First-principles data

Within HISS, V_O with added Cl near the a-SiO2/a-InGaZnO4 interface (6.4 Å into the amorphous InGaZnO4 from interface 1) (remark: one site in one model; shallow levels aren't counted) is found to have a Fermi-level-independent charge state in the band gap of amorphous InGaZnO4 of 1 e.